crystal  space group  system  functional  remark  result
trigonal Cd3Se2Te  No. 156  Sb_Te, substitution level 1/4  DFT-PBE  doubtful: the moment doesn't fit the electron count, so bands are partly filled on this k-mesh  net μ_spin per cell 0.669 μ_B; largest on-site spin moment 0.142 μ_B
NiRu  R-3m  (11-20) surface, 6.6 Å film  WC  -  density of states within about 0.2 eV of the Fermi energy 1.736 states/eV per atom
tetragonal LiInO2 (lithium indium oxide)  No. 129  Mg_Li, (001) biaxial strain ε∥ = +1.5% (ordered-cell indexing), 25% Mg  PBE+D3(BJ)  -  unit-cell parameter a 3.374 angstrom; c-axis length 8.450 angstrom; avg. dopant–NN distance (4 neighbors) 1.921 angstrom; volumetric strain based on volume per atom 1.998 %
trigonal CoNiCu  No. 156  -  EAM (force field)  -  elastic stiffness coefficient c44 60.01 GPa
monoclinic Zr2TiSe6  No. 12  La_Zr, substitution level 1/6  vdW-DF-cx  doubtful: it includes the strain energy of another functional's geometry  substitution energy E_sub 0.43 eV
Ag3O4  P21/c  (010) surface, 4.6 Å film  DFT-PBE  doubtful: it includes the strain energy of another functional's geometry  surface formation energy 0.87 J m-2
tetragonal CuBiOTe  No. 129  (100) face, 4.0-Å-thick slab  PBE+rVV10L  doubtful  density of states within about 0.2 eV of the Fermi energy 0.123 states/eV per atom
orthorhombic Ag2CuSn  No. 31  -  SevenNet-0 (machine-learned potential)  -  frequency of the lowest Γ-point optical mode (negative values denote imaginary frequencies) 55.22 cm^-1